Q: What does r2SCAN meta-GGA give for an O atom (bonded to 2 In and 1 Ga; 3.18 Å from the defect) at an O vacancy (charge 0; the missing O was bonded to 2 In and 1 Ga; nearest metals In at 1.7 Å, In at 2.1 Å, Ga at 2.4 Å, Ga at 3.1 Å and Ga at 3.4 Å) in InGaZnO4 (amorphous, quench rate = 270 K/ps) (remark: such values missed their lab check; a learned potential made the glass; the structure isn't a minimum in HSE06)?
A: The C_Q (e²qQ/h) of ¹⁷O is 5.53 MHz and the quadrupole asymmetry parameter η is 0.27.

Task: estimate the transition-state theory on HSE06-D3(BJ)//r2SCAN+rVV10 result for the reaction O-H* + MoO2Cl2 → O-MoO2Cl* + HCl at a full inhibitor layer of trimethoxy(phenyl)silane (bound by SiPh(OMe)3 + H* → SiC8H11O2* + CH4O; 2.1 per nm²) on OH-terminated amorphous SiO2 (4.1 OH nm⁻²) (10 Pa gas pressure, 1.45 nm² cell) (remark: not checked against measurements; one patch of a glass that a learned potential made; the slab has a lower form; with estimated vibrations).
Answer: Arrhenius Ea of the reaction from the adsorbed state at 400 °C 0.56 eV, base-10 logarithm of the unimolecular rate constant from the adsorbed state in s⁻¹ at 400 °C 9.0, log10 kr (reverse reaction, kr in s⁻¹) at 400 °C 10.8 and log10 of the reactive sticking coefficient at 400 °C -4.0